With ωB97M-V/SMD//B3LYP-D4, we obtain for Sn-O bond breaking by HF(aq) plus H3O⁺(aq) in SnO2 modeled as a Sn(OH)3-OSn(OH)3 cluster (microsolvated by 3 additional H2O, c(preassociated etchant) = 1 mol/L, entering ligand first adds to the metal center) (remark: this method missed its lab check; includes the metal's uptake of water; the metal may hold too few waters; forms with a further bridge, which can be much lower, were left out) a ΔEel(separated reactants → reactant complex) of -204.8 kJ mol⁻¹ and an Eel(TS1) − Eel(separated reactants) for Sn–F bond formation with 2 H transfers of -163.6 kJ mol⁻¹.